rev-vdW-DF2 predicts that a sheet of BN (space group P-6m2) (3 monolayers) has a mean nearest-neighbour distance of 1.451 Å, a z$_{max}$ − z$_{min}$ of the atomic positions of 6.543 Å and an average spacing between adjacent layers of 3.271 Å.
GGA-PBE gives the CdZnTe$_{2}$(11-20) surface (space group P3m1) (9.0 Å slab) a mean nearest-neighbour distance of 2.695 Å, a distance between the top and bottom atomic planes of the slab of 7.546 Å and a shortest interatomic distance of 2.595 Å.
GGA-PBE predicts that a (11-20) film of Ag (about 7 Å thick, with In for the outermost Ag) has a mean nearest-neighbour distance of 2.935 Å, a z$_{max}$ − z$_{min}$ of the atomic positions of 6.314 Å and a nearest-neighbor distance between a substituted site and the rest of the film of 2.952 Å.
GGA-PBE gives the (0001) surface of Rb3Bi (space group P63/mmc) (17.4 Å film) a mean nearest-neighbour distance of 3.825 Å, a distance between the top and bottom atomic planes of the slab of 15.49 Å and a shortest interatomic distance of 3.774 Å.
GGA-PBEsol predicts that a (100) film of ThCu$_{2}$Ge$_{2}$ (~8 Å thick, indexed on the ordered crystal's axes, outermost Cu replaced by Ni) has a mean nearest-neighbour distance of 2.479 Å, a z$_{max}$ − z$_{min}$ of the atomic positions of 6.687 Å and a nearest-neighbor distance between a substituted site and the rest of the film of 2.324 Å.
GGA-PBEsol predicts that the ZrGeO$_{4}$(100) surface (space group Cmmm) (13.1 Å slab) has a mean nearest-neighbour distance of 1.910 Å, a distance between the top and bottom atomic planes of the slab of 12.68 Å and a shortest interatomic distance of 1.785 Å.
r²SCAN gives the MgSc$_{2}$GeO$_{6}$(010) surface (space group P2$_{1}$/c) (5.3 Å slab) a mean nearest-neighbour distance of 1.886 Å, a distance between the top and bottom atomic planes of the slab of 4.893 Å and a shortest interatomic distance of 1.772 Å.
GGA-PBE gives the t-ZrO$_{2}$(100) surface (9.1 Å slab) a mean nearest-neighbour distance of 2.067 Å, a distance between the top and bottom atomic planes of the slab of 7.393 Å and a shortest interatomic distance of 2.017 Å.
GGA-PBE predicts that the (001) surface of InTe (space group Fm-3m) (6.3 Å film) has a mean nearest-neighbour distance of 3.041 Å, a distance between the top and bottom atomic planes of the slab of 3.478 Å and a shortest interatomic distance of 3.041 Å.
GGA-PBE gives the Ba$_{3}$Al$_{3}$SiGe$_{2}$(10-10) surface (space group R32) (8.7 Å slab) a mean nearest-neighbour distance of 2.836 Å, a distance between the top and bottom atomic planes of the slab of 7.186 Å and a shortest interatomic distance of 2.433 Å.
GGA-PBE predicts that a (100) film of Pt$_{2}$GeSi (film thickness ca. 8 Å, Miller indices {110} in the underlying tetragonal lattice, Ta substitution at the outermost Ge positions) has a mean nearest-neighbour distance of 2.491 Å, a z$_{max}$ − z$_{min}$ of the atomic positions of 5.142 Å and a nearest-neighbor distance between a substituted site and the rest of the film of 2.510 Å.
PBE+D3(BJ) predicts that a sheet of Sn$_{3}$MgO$_{4}$ (space group Amm2) (2 monolayers) has a mean nearest-neighbour distance of 2.110 Å, a z$_{max}$ − z$_{min}$ of the atomic positions of 7.135 Å and an average spacing between adjacent layers of 4.685 Å.
GGA-PBE predicts that the Ti$_{2}$CN(10-10) surface (space group R-3m) (4.4 Å slab) has a mean nearest-neighbour distance of 1.967 Å, a distance between the top and bottom atomic planes of the slab of 3.946 Å and a shortest interatomic distance of 1.897 Å.
GGA-PBE gives the (010) surface of CdSb4 (space group P21/c) (12.1 Å film) a mean nearest-neighbour distance of 2.866 Å, a distance between the top and bottom atomic planes of the slab of 11.41 Å and a shortest interatomic distance of 2.838 Å.
GGA-PBEsol gives the GeSi$_{2}$N$_{4}$(100) surface (space group P2$_{1}$/m) (13.5 Å slab) a mean nearest-neighbour distance of 1.736 Å, a distance between the top and bottom atomic planes of the slab of 12.92 Å and a shortest interatomic distance of 1.639 Å.
PBE+D3(BJ) gives a sheet of Be$_{2}$PI (space group R3m) (1L) a mean nearest-neighbour distance of 2.173 Å, a z$_{max}$ − z$_{min}$ of the atomic positions of 3.353 Å and a unit-cell edge length a of 3.706 Å.
GGA-PBE gives the (001) surface of Fe4B3 (space group C2/c) (7.5 Å film) a mean nearest-neighbour distance of 1.932 Å, a distance between the top and bottom atomic planes of the slab of 6.427 Å and a shortest interatomic distance of 1.801 Å.
GGA-PBEsol predicts that the InGaNSb(11-20) surface (space group R3m) (3.9 Å slab) has a mean nearest-neighbour distance of 2.094 Å, a distance between the top and bottom atomic planes of the slab of 3.159 Å and a shortest interatomic distance of 1.851 Å.
GGA-PBEsol gives the LiBi$_{2}$(010) surface (space group Cmcm) (22.9 Å slab) a mean nearest-neighbour distance of 3.143 Å, a distance between the top and bottom atomic planes of the slab of 21.16 Å and a shortest interatomic distance of 3.055 Å.
GGA-PBE predicts that the (001) surface of KF (space group Fm-3m) (10.8 Å film) has a mean nearest-neighbour distance of 2.684 Å, a distance between the top and bottom atomic planes of the slab of 8.117 Å and a shortest interatomic distance of 2.680 Å.
PBE+D3(BJ) predicts that a sheet of CdZnCl$_{4}$ (space group C2/m) (1L) has a mean nearest-neighbour distance of 2.511 Å, a z$_{max}$ − z$_{min}$ of the atomic positions of 2.883 Å, a unit-cell edge length a of 3.680 Å and a b of 6.432 Å.
GGA-PBEsol gives the NaBaBi(10-10) surface (space group P-62m) (14.8 Å slab) a mean nearest-neighbour distance of 3.333 Å, a distance between the top and bottom atomic planes of the slab of 13.45 Å and a shortest interatomic distance of 3.200 Å.
GGA-PBEsol predicts that the MnNbAs$_{2}$(11-20) surface (space group P-3m1) (5.1 Å slab) has a mean nearest-neighbour distance of 2.441 Å, a distance between the top and bottom atomic planes of the slab of 3.743 Å and a shortest interatomic distance of 2.306 Å.
r²SCAN gives the CaFCl(11-20) surface (space group P6$_{3}$/mmc) (9.8 Å slab) a mean nearest-neighbour distance of 2.427 Å, a distance between the top and bottom atomic planes of the slab of 8.034 Å and a shortest interatomic distance of 2.111 Å.
r²SCAN predicts that the Al$_{4}$P$_{3}$As(010) surface (space group Cm) (7.9 Å slab) has a mean nearest-neighbour distance of 2.340 Å, a distance between the top and bottom atomic planes of the slab of 6.477 Å and a shortest interatomic distance of 2.311 Å.
GGA-PBEsol predicts that the HfTiO$_{4}$(001) surface (space group P2$_{1}$) (15.2 Å slab) has a mean nearest-neighbour distance of 1.936 Å, a distance between the top and bottom atomic planes of the slab of 15.37 Å and a shortest interatomic distance of 1.816 Å.
GGA-PBEsol predicts that the Ni$_{2}$AsBi(11-20) surface (space group P-6m2) (7.6 Å slab) has a mean nearest-neighbour distance of 2.415 Å, a distance between the top and bottom atomic planes of the slab of 6.220 Å and a shortest interatomic distance of 2.324 Å.
GGA-PBEsol gives the InAlO$_{3}$(10-10) surface (space group P6$_{3}$/mmc) (11.3 Å slab) a mean nearest-neighbour distance of 1.912 Å, a distance between the top and bottom atomic planes of the slab of 10.53 Å and a shortest interatomic distance of 1.749 Å.
GGA-PBE predicts that the Pt$_{2}$Rh(0001) surface (space group P-3m1) (6.8 Å slab) has a mean nearest-neighbour distance of 2.742 Å, a distance between the top and bottom atomic planes of the slab of 4.447 Å and a shortest interatomic distance of 2.742 Å.
GGA-PBEsol predicts that the BAlAsSb(11-20) surface (space group R3m) (7.7 Å slab) has a mean nearest-neighbour distance of 2.192 Å, a distance between the top and bottom atomic planes of the slab of 6.597 Å and a shortest interatomic distance of 2.019 Å.
GGA-PBEsol gives the Ni$_{2}$GeSi(100) surface (space group P2$_{1}$) (9.2 Å slab) a mean nearest-neighbour distance of 2.329 Å, a distance between the top and bottom atomic planes of the slab of 8.060 Å and a shortest interatomic distance of 2.243 Å.
GGA-PBEsol predicts that a (010) film of ZrNi (about 15 Å thick, with Hf for the outermost Zr) has a mean nearest-neighbour distance of 2.604 Å, a z$_{max}$ − z$_{min}$ of the atomic positions of 12.37 Å and a nearest-neighbor distance between a substituted site and the rest of the film of 2.613 Å.